Calculated properties

| Crystal | Space group | Theory | Calculated onset above band gap [eV] | Onset of direct absorption at 10 per μm [eV] | Direct absorption at 589 nm [per μm] | Efficiency of an ideal solar cell 0.5 μm thick by direct absorption [%] |
|---|---|---|---|---|---|---|
| Ca₂ThPuN₄ | No. 10 | r2SCAN shifted to the HSE06 gap | 0.07 | 2.11 | 9.2 | 26.2 |
| Rb₃WF₆ | No. 128 | r2SCAN+U shifted to the HSE06 gap | 3.47 | 7.90 | 0.00 | 0.1 |
| KAgPaSe₃ | No. 63 | r2SCAN+rVV10 shifted to the HSE06 gap | 0.13 | 4.12 | 0.00 | 9.9 |
| Ba4BiSbO | Cmcm | r2SCAN shifted to the HSE06 gap with spin–orbit coupling | 0.13 | 1.80 | 18 | 21.7 |
| KTl2USe4 | P2/m | r2SCAN+rVV10 shifted to the HSE06 gap | 0.12 | 2.23 | 8.6 | 29.0 |
| Na₃Ca₂SbS₆ | No. 12 | r2SCAN shifted to the HSE06 gap | 0.06 | 2.34 | 5.3 | 22.8 |
| AgIn2Te3At | Cm | r2SCAN+rVV10 shifted to the HSE06 gap | 0.26 | 2.28 | 6.2 | 26.2 |
| CsKSn₂O₃ | No. 166 | r2SCAN+rVV10 shifted to the HSE06 gap | 0.02 | 3.15 | 4.4 | 27.1 |